Calculations on monoclinic AmGe(PO4)2 in C2/m with r²SCAN yield a saturation magnetization of 0.55 T. With r²SCAN, we obtain for tetragonal MoNi12Sn3 in P4/mmm a normalized volume derivative of the magnetic moment, (V/M)(dM/dV) of 2.79 and a hydrostatic bulk modulus of 198 GPa. With r²SCAN, we obtain for orthorhombic BaPd4Pt in Cmmm a barium electric field gradient (Vzz) of 6.99 ×10²¹ V/m², an EFG asymmetry parameter η at the Ba site of 0.15, a Ba quadrupolar coupling constant CQ (absolute value) of 39.9 MHz and a highest-frequency Ba NQR line of 20.0 MHz. Calculations on trigonal TiNi in P31m with r²SCAN yield a Drude plasma frequency of 2.39 eV, a Fermi-surface rms average of vF of 2.04 ×10⁵ m/s, a bulk resistivity × electron mean free path of 19.8 ×10⁻¹⁶ Ω m², a minimum plasma frequency of 2.06 eV, a largest principal plasma frequency of 2.95 eV and a product of bulk resistivity and mean free path (ρ0λ) along the optimal axis of 12.8 ×10⁻¹⁶ Ω m².